La2FeAlO6 in R-3, neutral Al monovacancy (V_Al), 40-atom supercell
functional: B3LYP
remark: not the ground state; doubtful
computed largest spacing between adjacent energy levels near the Fermi level: 2.717 eV

strontiofluorite (SrF2), neutral Li interstitial (Li_i), 24-atom supercell
functional: DFT-PBEsol
computed largest spacing between adjacent energy levels near the Fermi level: 6.500 eV
computed energy of the lowest unoccupied state relative to the highest occupied state: 0.000 eV

Cd2Zn3S5 in Cm, neutral S monovacancy (V_S) (site 1 of 5), 30-atom supercell
functional: HSE06@PBE
computed largest spacing between adjacent energy levels near the Fermi level: 2.525 eV
computed energy of the lowest unoccupied state relative to the highest occupied state: 2.525 eV

BiSbTe3 in R3m, In substitutional on Bi (In_Bi), sublattice concentration 1/7
functional: rVV10
computed largest spacing between adjacent energy levels near the Fermi level: 0.395 eV
computed energy of the lowest unoccupied state relative to the highest occupied state: 0.395 eV

ilmenite LiNbO3, Pb substitutional on Li (Pb_Li), sublattice concentration 1/8
functional: HSE06@PBE
computed largest spacing between adjacent energy levels near the Fermi level: 3.186 eV
computed energy of the lowest unoccupied state relative to the highest occupied state: 0.810 eV
net magnetic moment of the simulation cell (spin only): 0.999 Bohr magnetons
maximum spin magnetic moment on a single atom: 0.327 Bohr magnetons
lab value: undoped LiNbO3 (trigonal, R3c): band gap = 4.0 eV

ScInN2 in Pmm2, neutral antisite In on the Sc sublattice (In_Sc) (site 3 of 3), 24-atom supercell
functional: DFT-HSE06
computed largest spacing between adjacent energy levels near the Fermi level: 2.450 eV
computed energy of the lowest unoccupied state relative to the highest occupied state: 2.450 eV

kieserite-type MgH2SeO5 in C2/c
functional: HSE06@PBE
computed largest spacing between adjacent energy levels near the Fermi level: 5.419 eV
computed energy of the lowest unoccupied state relative to the highest occupied state: 5.419 eV

Ge4Si in R-3m, Al substituting for Si, 1 in 14
functional: DFT-PBEsol
computed largest spacing between adjacent energy levels near the Fermi level: 0.237 eV
computed energy of the lowest unoccupied state relative to the highest occupied state: 0.000 eV
lab value: undoped Ge0.8Si0.2 (alloy, Fd-3m): band gap = 0.86 eV (single crystal)

SrCaTi2O6 in I-42m, Pb substituting for Sr, 1 in 4
functional: DFT-PBEsol
computed largest spacing between adjacent energy levels near the Fermi level: 2.079 eV
computed energy of the lowest unoccupied state relative to the highest occupied state: 2.079 eV

LaSbO4 in Pbcn
functional: DFT-r2SCAN
computed largest spacing between adjacent energy levels near the Fermi level: 3.852 eV
computed energy of the lowest unoccupied state relative to the highest occupied state: 3.852 eV

K2PtF6 in P-3, neutral H interstitial (H_i), 27-atom supercell
functional: DFT-PBE
computed largest spacing between adjacent energy levels near the Fermi level: 1.035 eV
computed energy of the lowest unoccupied state relative to the highest occupied state: 1.035 eV

GaAlAs2 in P3m1, Ge substitutional on Al (Ge_Al), -0.8% biaxial strain in the (0001) plane, 1/9 doping
functional: DFT-PBEsol
computed largest spacing between adjacent energy levels near the Fermi level: 0.638 eV
computed energy of the lowest unoccupied state relative to the highest occupied state: 0.000 eV